Computed values

Task: estimate the DFT (r2SCAN) result for the (010) surface of RuRhCoAl3 (space group Amm2) (4.1 Å film).
Answer: work function 4.8 eV

Q: What does DFT (r2SCAN) give for the (100) face of TaVN₂ (space group Imm2) (slab thickness = 8.5 Å)?
A: The work function is 4.4 eV.

Task: estimate the DFT-PBEsol result for the (010) face of SnGeSb₂Te₅ (space group Cm) (slab thickness = 9.1 Å).
Answer: work function 4.5 eV

Q: What does DFT-PBEsol give for the (101̄0) face of O1-lithium titanium disulfide (slab thickness = 11.7 Å)?
A: The work function is 4.6 eV.

Q: What does optB88-vdW give for a (101̄0) thin film of SnCu (film thickness ~7 Å)?
A: The work function is 4.4 eV.

Task: estimate the DFT-PBEsol result for the (110) surface of Ag2CoSn (space group F-43m) (9.0 Å film).
Answer: work function 4.6 eV

Q: What does PW91 give for the (001) face of cubic scandium dodecaboride (slab thickness = 11.1 Å)?
A: The work function is 5.4 eV.

Q: What does AM05 give for the (110) face of Zr₂CN (space group P4/mmm) (slab thickness = 11.6 Å)?
A: The work function is 2.7 eV.

Task: estimate the BLYP result for the (001) face of NaCl-type scandium phosphide (slab thickness = 8.0 Å) (remark: doubtful).
Answer: work function 3.9 eV

Task: estimate the DFT (r2SCAN) result for the (010) face of TaNbCN (space group Pmm2) (slab thickness = 11.0 Å).
Answer: work function 3.4 eV

Q: What does DFT (r2SCAN) give for a (010) thin film of PdIn₂ (thickness ≈ 7 Å, indexed as {100} in the underlying tetragonal cell, Au substituted for the outermost In)?
A: The work function is 4.8 eV.

Task: estimate the optB88-vdW result for a nanosheet of HfTiS₂Se₂ (space group P2/m) (1 monolayer).
Answer: work function 5.8 eV

Task: estimate the DFT-PBEsol result for the (001) face of paracostibite (cobalt antimony sulfide) (slab thickness = 11.5 Å).
Answer: work function 4.6 eV

Task: estimate the PBE+D3(BJ) result for a nanosheet of Mg₂SiSe₆S (space group R3) (layer count 3) (remark: doubtful).
Answer: work function 5.0 eV

Q: What does DFT-PBEsol give for a Ge substitutional on Sb (GeSb) in a sheet of ScSbSTe₂ (with 25% germanium) (remark: doubtful)?
A: The work function is 4.6 eV.

Task: estimate the DFT (LDA) result for the (101̄0) face of MnFeTe₂ (space group P3̄m1) (slab thickness = 14.4 Å).
Answer: work function 4.9 eV

Task: estimate the DFT-PBE result for the (010) face of GeSi₂C₂Sn (space group Cm) (slab thickness = 5.2 Å).
Answer: work function 4.9 eV

Task: estimate the DFT (r2SCAN) result for the (11-20) surface of WC-type NbN (space group P-6m2) (7.3 Å film).
Answer: work function 4.1 eV
In the lab, NbN (phase not stated) shows a work function of 3.92 eV.

Q: What does DFT (LDA) give for the (11-20) surface of V2CO (space group R-3m) (4.4 Å film)?
A: The work function is 4.3 eV.

Q: What does DFT-PBEsol give for the (100) face of rhodium germanide (RhGe) (space group Pnma) (slab thickness = 5.7 Å) (remark: doubtful)?
A: The work function is 4.9 eV.

Task: estimate the r2SCAN+SOC result for the (101̄0) face of LiPt₂Sn (space group P6₃/mmc) (slab thickness = 3.9 Å).
Answer: work function 4.5 eV

Task: estimate the vdW-DF2 result for the (0001) surface of Co2Ni (space group P-3m1) (18.0 Å film).
Answer: work function 5.1 eV

Task: estimate the DFT-PBE result for the (112̄0) face of Zr₃MoN₄ (space group P6̄m2) (slab thickness = 7.8 Å).
Answer: work function 3.7 eV

Task: estimate the DFT (r2SCAN) result for a (010) thin film of nickel germanide (NiGe) (approx. thickness 10 Å, Pt instead of the outermost Ni).
Answer: work function 5.0 eV